DFT results

formula; symmetry; method; opposite-spin valence band edge below the VBM [eV]; energy separation between the spin-up and spin-down conduction band minima [eV]
rhombohedral Cs3VBr6; R-3c; r²SCAN+U+rVV10; 0.30; 1.24